Task: estimate the DD-r2SCANH with spin-orbit coupling result for LaYScAlO6 [P42, no. 77].
Answer: difference between the lowest direct and fundamental band gaps (E_dir − E_g) in DD-r2SCANH 0.00 eV

Q: What does DD-r2SCANH with spin-orbit coupling give for ordered inverse spinel magnesium orthostannate [P4122, no. 91]?
A: The difference between the lowest direct and fundamental band gaps (E_dir − E_g) in DD-r2SCANH is 0.09 eV.

Q: What does DD-r2SCANH with spin-orbit coupling give for BiScHf2O8 [P2, no. 3]?
A: The difference between the lowest direct and fundamental band gaps (E_dir − E_g) in DD-r2SCANH is 0.00 eV.

Task: estimate the DD-r2SCANH with spin-orbit coupling result for Mg6Zn2TeSe2S5 [P-4m2, no. 115].
Answer: difference between the lowest direct and fundamental band gaps (E_dir − E_g) in DD-r2SCANH 0.00 eV